Simulation summary

| formula | symmetry | system | functional | remark | result |
|---|---|---|---|---|---|
| Cl on O's site in amorphous In-Ga-Zn oxide (In:Ga:Zn = 2:1:2) | - | mean over sites | HSE06 + transition-state theory with r²SCAN prefactors | a learned potential made the glass; not checked against measurements; a lower hop is often missed; one hop doesn't show how mobile it is | log10 of the lowest-barrier hop's rate per second (charge +1, Cl moves to another place, at 100 °C) -6.1; log10 of the lowest-barrier hop's rate per second (charge +1, Cl moves to another place, at 250 °C) -0.8; log10 of the lowest-barrier hop's rate per second (charge +1, Cl moves to another place, at 400 °C) 2.1 |
| 4H-SiC | P63mc | Mg on Si's site next to vanadium (V, which isn't a vacancy) on Si's site, 4H polytype, charge -2, C1 symmetry, local vibrational mode: the highest of 4, mostly of atoms other than the defect's Mg, in a phonon gap | RPBE at r²SCAN's lattice | its lab check passed, but had no case like this | harmonic wavenumber 696 cm-1 |